bare NiSi(010), in the setting Pnma, whose b is the shortest axis, surface Si atom (bonded to 5 Ni; level with the surface's top heavy atom; one of 4 alike)
functional: r2SCAN+rVV10
remark: the thin slab distorts; the surface is metastable, as it has a lower form
shortest Si-Ni bond distance: 2.30 Å
longest Si–Ni bond: 2.62 Å